HSE06 ΔSCF on r²SCAN geometries run on bromellite (BeO), Va(O)-H(i), charge -1, atom: Be with 1 H at 1.36 Å and 3 O at 1.70 to 1.81 Å, 1.4 Å from the defect (remark: such values missed their lab check, which had only other elements) finished: Be 1s core-level shift relative to the perfect crystal = -1.30 eV
r²SCAN+rVV10 run on clean molybdenum (110) surface, reaction [O]* + Ru(tmm)(CO)3 → [O]Ru(tmm)(CO)2* + CO (Ru(tmm)(CO)3 = tricarbonyl(trimethylenemethane)ruthenium) at a full inhibitor layer of acetic acid (bound by AcOH → C2H3O* + O* + ½ H2; 3.9 per nm²), in-plane cell area 1.54 nm² finished: Bader charge of the reacting O atom at the transition state = -1.10 e, Bader charge of the reacting Ru atom at the transition state = 0.90 e, Bader charge of the reacting C atom at the transition state = 0.23 e
HSE run on amorphous In-Ga-Zn oxide (In:Ga:Zn = 2:1:1), O vacancy (charge +1; the missing O was bonded to 3 In and 1 Zn; nearest metals In at 1.9 Å, Zn at 2.2 Å, In at 2.3 Å, In at 2.4 Å and Ga at 3.3 Å) (remark: not checked against measurements; a learned potential made the glass) finished: ΔE vs. the mean of the q+1 and q−1 charge states (state q never stable if ΔE > 0) = 1.20 eV
DD-PBE0 on HSE06 geometries run on rutile TiO2, Va(Ti) defect, 0 charge state, S = 1, near-C1 symmetry (remark: the state is in doubt) finished: net unpaired spin on all oxygen atoms combined = 1.99 electrons, net unpaired spin on all titanium atoms combined = 0.01 electrons
r²SCAN+rVV10 run on siloxane-bridged (0001) surface of α-quartz SiO2, initially bare, after substitution of 2 F for each of 3.5 O atoms per nm², 1.44 nm² slab cell (remark: a rebuilt layer, which a real surface needn't reach) finished: VBM of the upper half of the slab vs. vacuum = -9.43 eV, conduction band minimum of the slab's upper half relative to vacuum = -2.12 eV
transition-state theory on ωB97M(2)//PBE0-D3(BJ) run on gas-phase reaction Al(vinyl)3 → AlH(vinyl)2 + C2H2 (remark: not checked against measurements) finished: decadic logarithm of k∞ in s⁻¹ at a temperature of 200 °C = -8.8, decadic logarithm of k∞ in s⁻¹ at a temperature of 300 °C = -4.8, decadic logarithm of k∞ in s⁻¹ at a temperature of 400 °C = -1.9
r²SCAN+rVV10 run on clean copper (111) surface, bis(cyclopentadienyl)ruthenium adsorbed on a full inhibitor layer of aniline (bound by aniline → C6H6N* + ½ H2; 5.4 per nm²), in-plane cell area 1.48 nm² (remark: not checked against measurements) finished: adsorption energy for molecular (undissociated) adsorption, negative if favourable = -0.46 eV
DD-PBE0 on HSE06 geometries run on wurtzite GaN [P63mc], Fe on Ga's site next to a vacancy of N, charge 0, spin 2, about Cs symmetry, nucleus: N with 3 Ga at 1.91 to 1.94 Å and 1 Fe at 2.02 Å, 2.02 Å from the atom with the most spin, mean of 2 alike finished: ¹⁴N Fermi contact hyperfine constant = 2.99 MHz, dipolar hyperfine coupling T of ¹⁴N (A∥ = A_iso + 2T) = 0.58 MHz, ¹⁴N nuclear quadrupole coupling constant = -0.88 MHz, site spin magnetisation (Voronoi-cell integration) = 0.070 electrons
HSE run on orthorhombic Si2N2O [Cmc2_1], Va(O)-Va(Si), charge 0, spin 1, about C1 symmetry, nucleus: Si with 1 O at 1.63 Å and 3 N at 1.69 to 1.74 Å, 1.69 Å from the atom with the most spin, the higher in isotropic coupling's size of 2 such (remark: the ground state is unsure) finished: site spin magnetisation (Voronoi-cell integration) = 0.006 electrons, s contribution to the site's PAW-sphere spin magnetisation = -0.003 electrons, spin-up minus spin-down p occupation in the atom's PAW sphere = -0.005 electrons, d-projected spin magnetization within the atom's PAW sphere = 0.010 electrons
r²SCAN+rVV10 run on mono-H-terminated Si(100)-(2×1) (one H bonded to each dimer atom), etch step (*Si)2(*SiH)SnF + HF(g) + H2O(g) → (*Si)(*SiH)SnF2 + *SiH + H2O(g) (HF breaking the Sn-Si back bond, with H2O as the proton's relay; Sn in place of the reacting Si atom), 1.18 nm² slab cell finished: length of the newly formed Sn-F bond in the product = 1.93 Å, length of the newly formed Si-H bond in the product = 1.49 Å
HSE06 ΔSCF on r²SCAN+rVV10 geometries run on bare bixbyite Y2O3(111), surface Y atom (bonded to 5 O, and to O of the adsorbate; 1.0 Å below the adsorbate-free surface's top heavy atom) beside reacted MoO2Cl2 (split into ClMoO2 (on O and Y) and Cl (on Y)), coverage 0.52 per nm² (remark: its lab check passed, but had no case like this; other products may be lower; less sure for a transition metal in a compound) finished: binding energy offset of the yttrium 3d5/2 photoemission peak from the substrate's own peak = 0.49 eV
transition-state theory on rev-vdW-DF2//r²SCAN+rVV10 run on OH-terminated amorphous Al2O3 (7.2 OH nm⁻²), (dimethylamino)trimethylsilane adsorbed, in-plane cell area 1.11 nm² (remark: not checked against measurements; one patch of a glass that a learned potential made; the slab has a lower form) finished: E_a(molecular desorption, 250 °C) in the Arrhenius rate law = 0.88 eV, log10 k_des (k_des in s⁻¹) for desorption of the intact molecule at 150 °C = 9.6, log10 k_des (k_des in s⁻¹) for desorption of the intact molecule at 250 °C = 11.6, log10 k_des (k_des in s⁻¹) for desorption of the intact molecule at 350 °C = 12.9
PBE0-D3(BJ)/SMD//B3LYP-D4 with 12 explicit outer waters run on aqueous-phase association [Sb(OH)3] + NH3 ⇌ [Sb(NH3)(OH)3] (remark: not checked against measurements, and ωB97M-V/SMD's mean absolute error on binding constants is 1.8 log units) finished: decadic logarithm of K_eq at 25 °C = -0.2
rev-vdW-DF2 on r²SCAN+rVV10 geometries run on hydrogenated amorphous silicon carbon nitride (SiCN:H) with 39 at.% H (model composition Si36N22C28H54), reaction Si-C + CH3OH → Si-OCH3 + H-C of one molecule with one Si-C bond, one bond selected for low E_TS, r = 1.92 Å, θ(Si–C–X) = 93°/102°/146°, nearest neighbors of attacked Si: 2 N and 2 C, of leaving C: 1 H and 3 Si (remark: the same calculation in r2SCAN+rVV10 missed its lab check on reaction energies; the glass is a bond-switching model) finished: ΔE_r with respect to the isolated gas molecule and the empty glass host (exothermic if < 0) = -0.87 eV
GGA-PBEsol run on monoclinic (P21/c) HfO2 with Ca on 3.12% of the cation sites and compensating vacancies on 1.56% of the O sites, clamped to the polar phase's (001) plane at -3% biaxial strain, in its own lowest orientation, one quasi-random Hf31CaO63 cell (remark: not checked against measurements) finished: smallest pseudocubic lattice constant = 4.870 Å, intermediate pseudocubic lattice parameter = 5.075 Å, long-axis lattice parameter of the pseudocubic cell = 5.403 Å
B2GP-PLYP-D3(BJ)//ωB97X-D3(BJ) run on gas-phase dissociation ZnCl(StBu) → Zn(StBu) + Cl (remark: not checked against measurements) finished: energy required to break the bond at T = 0 K = 4.44 eV
PBE0-D3(BJ) on r²SCAN+rVV10 geometries run on non-crystalline SiOₓ of composition x = 1.5 (Si44O66 cell), reaction Si-Si + NH3 → Si-NH2 + H-Si of one molecule with one Si-Si bond, averaged over 3 representative bonds (remark: barely checked against measurements; the glass is a bond-switching model; probably about 0.2 eV too low, to judge by coupled cluster on molecules; many such bonds gave no path; at some sites it includes the molecule's move from another atom, where it may react more easily) finished: barrier height from the molecule's lowest-energy configuration adjacent to the bond = 3.14 eV
ωB97M-V//ωB97X-D3(BJ) run on loss of neutral OAc from Ni(OAc)2⁻ to form Ni(OAc)⁻ in the gas phase (remark: not checked against measurements; a ground state's spin is unsure) finished: energy of dissociation at 0 K = 5.13 eV
HSE06 on r²SCAN geometries run on amorphous-phase InGaZnO4, O atom (neighbours Ga at 1.89 Å (which has 6 O), In at 2.11 Å (5 O), In at 2.26 Å (4 O); 2.88 Å from the defect) at an O vacancy (charge 0; the missing O was bonded to 2 In and 1 Ga; nearest metals Ga at 1.7 Å, In at 1.9 Å, In at 2.7 Å, In at 3.5 Å and In at 3.6 Å) (remark: such values missed their lab check; a learned potential made the glass) finished: C_Q (e²qQ/h) of ¹⁷O = 4.18 MHz, quadrupolar asymmetry = 0.35
GGA-PBEsol run on F (interstitial) at the (110) NiAl // (0001) Ru coincidence interface, one solute atom per 0.93 nm², with Ru strained -0.2% and -2.2% to fit a 8:15 surface-cell match at 30° rotation (remark: the same calculation in r2SCAN missed its lab check; an idealized interface, with no sites tried inside the Ru; the conductor would break within itself first) finished: ΔW_sep per solute atom (Rice-Wang), solute on the Ru fracture surface, negative for embrittlement = -2.36 eV
r²SCAN-D4//ωB97X-D3(BJ) run on ionizing electron–Ni(CO)2(NH3) collision producing Ni(CO)(NH3) + CO⁺ + 2e in the gas phase (remark: not checked against measurements) finished: thermodynamic energy threshold E_thr at 0 K = 15.39 eV
ωB97M-V/C-PCM//B3LYP-D4 run on the aqueous cleavage of the Si-Si bond of SiH2(OH)-SiH2SiH3 (a cluster model of silicon) by HF2⁻, 3 further explicit waters, etchant at 1 mol/L, associative path (remark: this method missed its lab check) finished: ΔG of the reactant complex vs. separated reactants (25 °C) = 24.6 kJ mol⁻¹, ΔG‡(TS1) vs. separated reactants (Si–F formation, 25 °C) = 47.1 kJ mol⁻¹, relative Gibbs energy of intermediate 1 (adduct, 25 °C, separated reactants = 0) = 27.3 kJ mol⁻¹, relative Gibbs energy of TS2 (Si-Si cleavage, 25 °C, separated reactants = 0) = 53.4 kJ mol⁻¹, ΔG of the second intermediate vs. separated reactants (bond broken, new group bound to the center, 25 °C) = 36.9 kJ mol⁻¹, G(TS3, 2 H transfers) − ΣG(isolated reactants) at 25 °C = 46.1 kJ mol⁻¹
ωB97M-V//ωB97X-D3(BJ) run on gaseous TaCl(OMe), name: chloro(methoxo)tantalum (remark: a ground state's spin is unsure; spin-contaminated) finished: spin multiplicity of the ground state = 2
ωB97M-V/SMD//B3LYP-D4 run on aqueous cleavage of the Zr-O bond of Zr(OH)3-OSi(OH)3 (a cluster model of a silicate of Zr) by acid hydrolysis with H3O⁺, 3 additional explicit water molecules, 1 M etchant, hydrolysis (remark: this method missed its lab check; the metal has fewer neighbors than in many solids, so may react far more easily than its film; the metal may hold too few waters; ωB97M-V's barriers on metals are below measured ones; forms with a further bridge, which can be much lower, were left out) finished: contribution of the gas-phase electronic energy to Δ‡G at T = 25 °C = 107.9 kJ mol⁻¹, continuum solvation contribution to the Gibbs energy of activation at 25 °C = -46.4 kJ mol⁻¹, zero-point vibrational energy (ZPVE) contribution to the Gibbs energy of activation at 25 °C = -1.5 kJ mol⁻¹, thermal enthalpy term ΔH‡_therm of the Gibbs energy of activation at 25 °C = -4.2 kJ mol⁻¹, entropic contribution (−TΔS‡) to the Gibbs free energy of activation at 25 °C = 7.9 kJ mol⁻¹
ωB97M-V//ωB97X-D3(BJ) run on gas-phase ion-pair formation e⁻ + ZrEt → Zr⁺ + C2H5⁻ + e⁻ (remark: not checked against measurements; a ground state's spin is unsure; an atom's spin-orbit lowering may be too small) finished: thermodynamic energy threshold E_thr at 0 K = 9.14 eV
ωB97M-V//r²SCAN+rVV10 with a CCSD(T) cluster correction run on Si0.5Ge0.5(100)-2×1 surface with one chlorine atom bonded to each end of every dimer, reaction Cl* + Si2H6 → H* + SiH2(SiH3)Cl, in-plane cell area 1.22 nm² (remark: r2SCAN+rVV10 missed its lab check on barriers; a lower path may exist; one random arrangement of the alloy) finished: E_TS relative to the separated reactants = 1.28 eV
PBEsol on r²SCAN+rVV10 geometries run on a free-standing (100) film of 6 cation layers cut from polar orthorhombic (Pca21) HfO2, polar axis c, 1×2 cell, bare, doped with 2 N for O and 1 O vacancy per 51 Å² cell, dopants in the middle layers (remark: not checked against measurements; the doped film is only metastable) finished: nitrogen incorporation energy with uptake of NH3 and release of H2O = 3.055 eV per N, vacuum-level step change abs(ΔE_vac(doped) − ΔE_vac(undoped)) = 0.14 eV
HSE run on 4H-SiC, As(Si)-O(i), 4H polytype, charge 0, spin 1/2, on the quasi-cubic site of Si, about C1 symmetry, nucleus: As with 4 C at 1.89 to 1.92 Å, part of the defect, 3.66 Å from the atom with the most spin (remark: this charge is never the stable one; probably depends on the cell's size; rough, as it's sensitive to the k-mesh; the isotropic part lacks core polarization; in a test radical the isotropic part was over 25% off the all-electron value) finished: ⁷⁵As principal hyperfine coupling constant of smallest magnitude = 99.0 MHz, intermediate-magnitude principal value of the ⁷⁵As hyperfine tensor = 99.2 MHz, principal HFCC A(⁷⁵As), greatest in magnitude = 104 MHz
r²SCAN+rVV10//rev-vdW-DF2 run on the reaction CH3CHCH2* → CH3CHCH* + H* on Ni(111) (remark: the same calculation in rev-vdW-DF2 missed its lab check) finished: activation barrier relative to the adsorbed reactant = 0.59 eV, transition-state energy referenced to the vapour-phase reactant = -0.73 eV
scalar-relativistic r²SCAN run on free pair of neutral platinum and mercury atoms, lowest state identified, spin-unrestricted SCF (remark: spin-contaminated, so the true ground state's may differ) finished: 2M_S at R = 0.45 Å = 0.00, 2M_S at R = 1.1 Å = 0.00, 2M_S at R = 1.2 Å = 0.00, 2M_S at R = 2.2 Å = 0.00, 2M_S at R = 2.4 Å = 0.00
ωB97M-V//ωB97X-D3(BJ) run on gas-phase dissociative electron attachment e⁻ + ZrCp(OH) → ZrCp⁻ + OH (remark: not checked against measurements; spin-contaminated) finished: thermodynamic energy threshold E_thr at 0 K = 5.03 eV
HSE06 ΔSCF on r²SCAN geometries run on β-Si3N4, Si(N)-Va(N), charge 0, on the N site with 3 Si at 1.73 Å and the N site with 3 Si at 1.73 to 1.74 Å, atom: Si with 4 Si at 2.14 to 2.33 Å, part of the defect (remark: such values missed their lab check; the frozen core may make Si's shifts 10 to 20% too large) finished: Si 2p core-level shift relative to the perfect crystal = -3.92 eV